WC gives TiPtSe2Te2 (#164) (under an applied pressure of 4 GPa) a total magnetic moment per atom of 0.0 μB per atom.
WC predicts that Fe4Ni (#69) (-2% (001) biaxial strain) has a total magnetic moment per atom of 1.9 μB per atom. Experimentally, unstrained Fe0.8Ni0.2 (alloy) has a saturation moment per atom of 2.22 μB.
PBE predicts that Mn3AgN (P-4m2) (-1.5% biaxial strain in the (001) plane, other dimensions held) has a total magnetic moment per atom of 0.0 μB per atom.
PBEsol gives InScMn2O6 (#164) (ferromagnetic) a total magnetic moment per atom of 0.7 μB per atom.
PBE predicts that HfCrAl (#6) has a total magnetic moment per atom of 0.0 μB per atom.
r²SCAN predicts that CdCuGeSiO6 (#146) has a total magnetic moment per atom of 0.1 μB per atom.
PBEsol+U predicts that CrVO4 (chromium(III) vanadate) (#113) (+1.2% (100) biaxial strain) has a total magnetic moment per atom of 0.5 μB per atom.
PBE+U predicts that Ca2FeAl2O6 (#1) has a total magnetic moment per atom of 0.3 μB per atom.
PBE gives HfCrN2 (#123) a total magnetic moment per atom of 0.7 μB per atom.
PBE gives RuWO5 (#107) a total magnetic moment per atom of 0.1 μB per atom.
PW91 predicts that Li2MnN2 (#164) has a total magnetic moment per atom of 0.6 μB per atom.
revTPSS gives siderite (iron(II) carbonate) a total magnetic moment per atom of 0.8 μB per atom.